First-principles data

amorphous indium gallium zinc oxide with an atomic ratio of In:Ga:Zn = 1:3:2, Ga atom (with a share of the trapped electrons; neighbours O at 1.91, 1.92 and 1.95 Å; nearest metal Zn at 2.37 Å; 2.94 Å from the defect) at interstitial H (charge -1; as a hydroxyl; nearest metals Ga at 2.3 Å, Zn at 2.5 Å, Ga at 2.8 Å, Zn at 2.8 Å and Ga at 2.9 Å) by LAK ΔSCF on r2SCAN geometries (remark: not checked against measurements; a learned potential made the glass; metals trap two of the electrons, and in HSE06 such forms are almost never as stable as charge +1; without the cell's charged background, about 0.2 eV higher per unit of positive charge) → core-electron binding energy shift ΔCEBE of Ga 2p from the Ga mean in the defect-free film -0.87 eV
a-Ga-Zn-O (cation ratio Ga:Zn = 2:1), Ga atom (with a share of the trapped electrons; neighbours O at 1.84, 1.93 and 1.99 Å; nearest metal Ga at 2.61 Å; 1.45 Å from the defect) at an O vacancy (charge 0; the missing O was bonded to 3 Ga; nearest metals Ga at 1.4 Å, Ga at 1.6 Å, Ga at 2.3 Å, Ga at 3.4 Å and Zn at 3.4 Å) by LAK ΔSCF on r2SCAN geometries (remark: not checked against measurements; a learned potential made the glass) → core-electron binding energy shift ΔCEBE of Ga 2p from the Ga mean in the defect-free film -0.32 eV
wurtzite GaN [P63mc], Al on Ga's site next to interstitial H, charge +1, atom: Ga with 4 N at 1.88 to 2.43 Å and 1 H at 1.92 Å, 1.9 Å from the defect by HSE06 ΔSCF on r2SCAN geometries (remark: such values missed their lab check, which had only other elements) → Ga 2p BE shift vs. pristine crystal 1.22 eV
non-crystalline HfO₂ layer over a non-crystalline InGaZnO₄ underlayer, Ga atom (bonded to 4 O at 1.82 to 1.90 Å; 2.9 Å from the defect's centre; 6.9 Å into the amorphous InGaZnO4 from the interface) at an O vacancy (charge +2; 5.2 Å into the amorphous InGaZnO4 from the interface) in a stack by r2SCAN ΔSCF on HSE06 geometries (remark: atoms' shifts narrowly missed their lab check; one small model of the interface; includes a wider rearrangement of the stack; atoms move off their sites) → Ga 2p core-level shift with respect to the mean binding energy in the interior of a-InGaZnO₄ without the defect -0.02 eV
amorphous indium gallium zinc oxide with an atomic ratio of In:Ga:Zn = 1:1:2, random atom, undefected by HSE06 ΔSCF on r2SCAN geometries (remark: not checked against measurements; a learned potential made the glass) → Ga 2p XPS binding-energy shift from the element's mean in the defect-free film (12-site average) -0.01 eV, ΔBE(Ga 2p) relative to the Ga mean in the defect-free film (min of 12 sites) -0.43 eV, Ga 2p core-level binding energy shift relative to the Ga average in the defect-free film (maximum over 12 sites) 0.42 eV, site-to-site variation (1σ) in the Ga 2p core-level shift across 12 sites 0.25 eV, avg. ΔBE(Ga 2p) (8 sites bonded to 4 O, vs. mean Ga BE of the defect-free film) -0.04 eV, avg. ΔBE(Ga 2p) (4 sites bonded to 5 O, vs. mean Ga BE of the defect-free film) 0.05 eV
amorphous indium gallium zinc oxide with an atomic ratio of In:Ga:Zn = 1:2:1, Ga atom (neighbours O at 1.79, 1.86, 1.86 and 1.90 Å; nearest metal In at 3.11 Å), quenched structure 1, no defects by HSE06 ΔSCF on r2SCAN geometries (remark: not checked against measurements; a learned potential made the glass) → core-electron binding energy shift ΔCEBE of Ga 2p from the Ga mean in the defect-free film 0.01 eV
amorphous indium gallium zinc oxide with an atomic ratio of In:Ga:Zn = 3:1:1, Ga atom (with a share of the trapped electrons; neighbours O at 1.85, 1.86 and 1.90 Å; nearest metal Ga at 2.34 Å; 5.69 Å from the defect) at interstitial H (charge -1; as a hydroxyl; nearest metals Ga at 2.5 Å, In at 2.7 Å, In at 3.0 Å, In at 3.0 Å and In at 3.3 Å) by r2SCAN ΔSCF (remark: not checked against measurements; a learned potential made the glass; it may ionize in a larger cell; metals trap two of the electrons, and in HSE06 such forms are almost never as stable as charge +1; includes a lasting rearrangement of the glass; without the cell's charged background, about 0.2 eV higher per unit of positive charge) → core-electron binding energy shift ΔCEBE of Ga 2p from the Ga mean in the defect-free film -0.72 eV
amorphous indium gallium zinc oxide with an atomic ratio of In:Ga:Zn = 1:1:4, Ga atom (neighbours O at 1.79, 1.83, 1.87 and 1.91 Å; nearest metal Ga at 3.05 Å), quenched structure 2, no defects by r2SCAN ΔSCF (remark: not checked against measurements; a learned potential made the glass) → core-electron binding energy shift ΔCEBE of Ga 2p from the Ga mean in the defect-free film 0.24 eV
a-Ga-Zn-O (cation ratio Ga:Zn = 1:2), Ga atom (neighbours O at 1.80, 1.82 and 1.87 Å; H at 1.69 Å; nearest metal Zn at 3.08 Å; 1.69 Å from the defect) at an O vacancy holding two H (charge +2; as one H on metal and a hydroxyl; the missing O was bonded to 2 Ga and 1 Zn; nearest metals Ga at 1.8 Å, Ga at 1.9 Å, Zn at 2.3 Å, Zn at 2.7 Å and Zn at 3.6 Å) by LAK ΔSCF on r2SCAN geometries (remark: not checked against measurements; a learned potential made the glass; without the cell's charged background, about 0.2 eV higher per unit of positive charge) → core-electron binding energy shift ΔCEBE of Ga 2p from the Ga mean in the defect-free film 0.97 eV
cubic GaAs, V_As defect, charge -1, atom: Ga with 3 As at 2.49 to 2.70 Å and 1 Ga at 2.78 Å, 2.1 Å from the defect by r2SCAN ΔSCF (remark: such values missed their lab check, which had only other elements; one k-point can split like atoms by about 0.3 eV) → Ga 2p BE shift vs. pristine crystal -0.48 eV, Ga 2p initial-state CLS vs. defect-free bulk -0.33 eV, final-state contribution to the Ga 2p core-level shift relative to the perfect crystal -0.15 eV
amorphous indium gallium zinc oxide with an atomic ratio of In:Ga:Zn = 2:2:1, Ga atom (neighbours O at 1.89, 1.97, 1.99, 2.06 and 2.07 Å; H at 1.78 Å; nearest metal In at 3.10 Å; 1.78 Å from the defect) at interstitial H (charge -1; as H on metal; nearest metals Ga at 1.8 Å, In at 2.0 Å, In at 2.7 Å, In at 3.0 Å and Ga at 3.0 Å) by LAK ΔSCF on r2SCAN geometries (remark: not checked against measurements; a learned potential made the glass; usually not the lowest form at this charge; without the cell's charged background, about 0.2 eV higher per unit of positive charge) → core-electron binding energy shift ΔCEBE of Ga 2p from the Ga mean in the defect-free film -0.37 eV
InGaZnO₄ (amorphous, low density, 4.75 g/cm³), Ga atom (neighbours O at 1.79, 1.88 and 1.99 Å; H at 1.56 Å; nearest metal Ga at 3.02 Å; 1.56 Å from the defect) at interstitial H (charge -1; as H on metal; nearest metals Ga at 1.6 Å, Ga at 3.3 Å, Zn at 3.5 Å, Zn at 3.5 Å and Ga at 3.6 Å) by LAK ΔSCF on r2SCAN geometries (remark: not checked against measurements; a learned potential made the glass; usually not the lowest form at this charge; includes a lasting rearrangement of the glass; without the cell's charged background, about 0.2 eV higher per unit of positive charge) → core-electron binding energy shift ΔCEBE of Ga 2p from the Ga mean in the defect-free film -0.77 eV
amorphous indium gallium zinc oxide with an atomic ratio of In:Ga:Zn = 1:3:6, Ga atom (neighbours O at 1.85, 1.88 and 1.96 Å; H at 1.55 Å; nearest metal Zn at 2.75 Å; 1.55 Å from the defect) at an O vacancy holding two H (charge 0; as two H on metals; the missing O was bonded to 1 Ga and 3 Zn; nearest metals Zn at 2.0 Å, Zn at 2.1 Å, Ga at 2.6 Å, Zn at 2.8 Å and Zn at 3.3 Å) by r2SCAN ΔSCF (remark: not checked against measurements; a learned potential made the glass) → core-electron binding energy shift ΔCEBE of Ga 2p from the Ga mean in the defect-free film 0.51 eV
amorphous indium gallium zinc oxide with an atomic ratio of In:Ga:Zn = 4:2:3, Ga atom (neighbours O at 1.84, 1.86 and 1.88 Å; H at 1.72 and 1.91 Å; nearest metal In at 3.02 Å; 1.72 Å from the defect) at an O vacancy holding two H (charge 0; as two H on metals; the missing O was bonded to 2 In and 2 Ga; nearest metals Ga at 1.7 Å, Ga at 2.2 Å, In at 2.4 Å, In at 2.4 Å and Zn at 3.6 Å) by LAK ΔSCF on r2SCAN geometries (remark: not checked against measurements; a learned potential made the glass) → core-electron binding energy shift ΔCEBE of Ga 2p from the Ga mean in the defect-free film 0.18 eV
amorphous In-Ga oxide (In:Ga = 1:1), Ga atom (neighbours O at 1.82, 1.88, 1.94, 2.00 and 2.01 Å; nearest metal Ga at 2.99 Å; 2.38 Å from the defect) at interstitial H (charge +1; as a hydroxyl; nearest metals Ga at 2.4 Å, Ga at 2.5 Å, In at 2.5 Å, In at 2.6 Å and Ga at 3.1 Å) by LAK ΔSCF on r2SCAN geometries (remark: not checked against measurements; a learned potential made the glass; without the cell's charged background, about 0.2 eV higher per unit of positive charge) → core-electron binding energy shift ΔCEBE of Ga 2p from the Ga mean in the defect-free film 0.12 eV
a-Ga-Zn-O (cation ratio Ga:Zn = 1:1), metal atom (of those within 4 Å) whose 1s level changes most at interstitial H (charge +1) by LAK ΔSCF on r2SCAN geometries (remark: not checked against measurements; a learned potential made the glass; without the cell's charged background, about 0.2 eV higher per unit of positive charge; some sites include a lasting rearrangement of the glass) → average Ga 2p binding energy shift for 5 sites occupied by Ga, with respect to the Ga average in the defect-free film 0.40 eV, Ga 2p binding energy minus its mean value in the defect-free film (minimum over 5 Ga sites) 0.15 eV, Ga 2p core-level binding energy shift relative to the Ga average in the defect-free film (maximum over 5 sites where the atom is Ga) 0.73 eV
amorphous indium gallium zinc oxide with an atomic ratio of In:Ga:Zn = 2:1:1, Ga atom (neighbours O at 1.84, 1.86 and 1.94 Å; H at 1.58 Å; nearest metal Zn at 2.85 Å; 1.58 Å from the defect) at an O vacancy holding two H (charge 0; as two H on metals; the missing O was bonded to 1 In, 1 Ga and 1 Zn; nearest metals Zn at 1.5 Å, Ga at 2.0 Å, In at 2.2 Å, Ga at 2.8 Å and Zn at 3.7 Å) by LAK ΔSCF on r2SCAN geometries (remark: not checked against measurements; a learned potential made the glass) → core-electron binding energy shift ΔCEBE of Ga 2p from the Ga mean in the defect-free film -0.06 eV
amorphous Ga₂O₃ (a-Ga₂O₃), Ga atom (with a share of the trapped electrons; neighbours O at 1.87, 2.00, 2.02 and 2.16 Å; nearest metal Ga at 2.40 Å; 3.44 Å from the defect) at interstitial H (charge -1; as a hydroxyl; nearest metals Ga at 2.5 Å, Ga at 2.5 Å, Ga at 2.6 Å, Ga at 2.7 Å and Ga at 2.7 Å) by LAK ΔSCF on r2SCAN geometries (remark: not checked against measurements; a learned potential made the glass; metals trap two of the electrons, and in HSE06 such forms are almost never as stable as charge +1; includes a lasting rearrangement of the glass; without the cell's charged background, about 0.2 eV higher per unit of positive charge) → core-electron binding energy shift ΔCEBE of Ga 2p from the Ga mean in the defect-free film -0.55 eV
pseudomorphic Al₀.₂₅Ga₀.₇₅N/GaN(0001), Ga atom (bonded to 4 N at 1.89 to 2.32 Å and 1 H at 1.94 Å; bonded to the added H; 6.0 Å into the Al0.25Ga0.75N from the interface at the Ga face (0001) of GaN) at interstitial H (charge +1; 4.9 Å into the Al0.25Ga0.75N from the interface at the N face (000-1) of GaN) in a stack by PBEsol ΔSCF on HSE06 geometries (remark: atoms' shifts narrowly missed their lab check; one small model of the interface; the alloy is an ordered stand-in) → defect-induced shift in the Ga 2p binding energy of the same atom 1.02 eV, initial-state Ga 2p binding energy shift relative to the same atom in the defect-free structure 1.16 eV, screening part of the defect-induced Ga 2p core-level shift (same atom, with vs. without the defect) -0.14 eV
SiO2 on the polar faces of GaN, Ga atom (bonded to 4 N at 1.94 to 1.97 Å; 3.0 Å from the defect's centre; 5.9 Å into the GaN from the interface at the Ga face (0001) of GaN) at interstitial H (charge +1; 4.7 Å into the GaN from the interface at the Ga face (0001) of GaN) in a stack by PBEsol ΔSCF on HSE06 geometries (remark: atoms' shifts narrowly missed their lab check; one small model of the interface) → defect-induced shift in the Ga 2p binding energy of the same atom 0.35 eV, initial-state Ga 2p binding energy shift relative to the same atom in the defect-free structure 0.35 eV, screening part of the defect-induced Ga 2p core-level shift (same atom, with vs. without the defect) 0.00 eV
a-In-Ga-O (cation ratio In:Ga = 1:2), Ga atom (neighbours O at 1.89, 1.91, 2.04, 2.05 and 2.09 Å; nearest metal Ga at 3.02 Å; 3.66 Å from the defect) at interstitial H (charge +1; as a hydroxyl; nearest metals Ga at 2.4 Å, In at 2.5 Å, Ga at 2.6 Å, In at 2.7 Å and Ga at 2.8 Å) by r2SCAN ΔSCF (remark: not checked against measurements; a learned potential made the glass; without the cell's charged background, about 0.2 eV higher per unit of positive charge) → core-electron binding energy shift ΔCEBE of Ga 2p from the Ga mean in the defect-free film 0.10 eV
amorphous indium gallium zinc oxide with an atomic ratio of In:Ga:Zn = 2:1:2, Ga atom (with a share of the trapped electrons; neighbours O at 1.90, 1.93, 1.93 and 2.11 Å; nearest metal Zn at 2.52 Å; 1.67 Å from the defect) at an O vacancy (charge 0; the missing O was bonded to 1 In, 1 Ga and 2 Zn; nearest metals Zn at 1.5 Å, Ga at 1.7 Å, In at 1.9 Å, Zn at 2.6 Å and Zn at 3.6 Å) by LAK ΔSCF on r2SCAN geometries (remark: not checked against measurements; a learned potential made the glass) → core-electron binding energy shift ΔCEBE of Ga 2p from the Ga mean in the defect-free film -0.23 eV
amorphous In-Ga-Zn oxide (In:Ga:Zn = 1:4:1), Ga atom (neighbours O at 1.83, 1.86, 1.88 and 1.91 Å; nearest metal Ga at 2.99 Å; 3.99 Å from the defect) at an O vacancy (charge +2; the missing O was bonded to 1 In and 2 Ga; nearest metals Ga at 2.6 Å, In at 2.7 Å, Ga at 3.1 Å, Ga at 3.3 Å and Zn at 3.4 Å) by HSE06 ΔSCF on r2SCAN geometries (remark: not checked against measurements; a learned potential made the glass; includes a lasting rearrangement of the glass; without the cell's charged background, about 0.2 eV higher per unit of positive charge) → core-electron binding energy shift ΔCEBE of Ga 2p from the Ga mean in the defect-free film 0.39 eV
non-crystalline HfO₂ layer over a non-crystalline InGaZn₄O₇ underlayer, Ga atom (bonded to 5 O at 1.86 to 2.00 Å; 5.9 Å into the amorphous InGaZn4O7 from the interface) in a stack by HSE06 ΔSCF (remark: atoms' shifts narrowly missed their lab check; one small model of the interface) → Ga 2p core-level shift with respect to the mean binding energy in the a-InGaZn₄O₇ interior 0.00 eV
amorphous Ga-Zn oxide (Ga:Zn = 5:1), Ga atom (neighbours O at 1.81, 1.82 and 1.84 Å; H at 1.56 Å; nearest metal Ga at 2.81 Å; 1.56 Å from the defect) at an O vacancy holding two H (charge +2; as one H on metal and a hydroxyl; the missing O was bonded to 3 Ga; nearest metals Ga at 1.8 Å, Ga at 1.9 Å, Ga at 2.2 Å, Ga at 3.4 Å and Ga at 3.7 Å) by LAK ΔSCF on r2SCAN geometries (remark: not checked against measurements; a learned potential made the glass; without the cell's charged background, about 0.2 eV higher per unit of positive charge) → core-electron binding energy shift ΔCEBE of Ga 2p from the Ga mean in the defect-free film 0.43 eV
a-In-Ga-O (cation ratio In:Ga = 2:1), Ga atom (neighbours O at 1.86, 1.89, 1.93, 1.94 and 2.30 Å; nearest metal Ga at 3.05 Å), quenched structure 1, no defects by r2SCAN ΔSCF (remark: not checked against measurements; a learned potential made the glass) → core-electron binding energy shift ΔCEBE of Ga 2p from the Ga mean in the defect-free film -0.14 eV